Compound; System; Theory; Remark; Result
Ru(0001), with a quarter layer of O in hcp hollows (2×2); "surface Ru atom (bonded to 9 Ru, and to O of the adsorbate; 1.2 Å below the adsorbate-free surface's top heavy atom) beside intact adsorbed tBuOH, coverage 0.99 per nm²"; r2SCAN ΔSCF on r2SCAN+rVV10 geometries; its lab check passed, but had no case like this; "core-level Ru 3d5/2 binding energy (from the Fermi level, calibrated to one measured line) 279.68 eV; core-level Ru 3d5/2 binding-energy shift (relative to the substrate's own line) -0.31 eV; initial-state part of the Ru 3d5/2 shift (relative to the substrate's own line) -0.26 eV; final-state (screening) part of the Ru 3d5/2 shift (relative to the substrate's own line) -0.05 eV"
RuAl(110) (clean surface); "surface Ru atom (bonded to 6 Al and 4 Ru, and to Al of the adsorbate; level with the adsorbate-free surface's top heavy atom) beside intact adsorbed AlMe2(OiPr), coverage 1.00 per nm²"; r2SCAN ΔSCF on r2SCAN+rVV10 geometries; "its lab check passed, but had no case like this; its calibration, in a metal, may not carry over; at best metastable, as a reacted form is lower"; core-level Ru 3d5/2 binding energy (from the Fermi level, calibrated to one measured line) 278.51 eV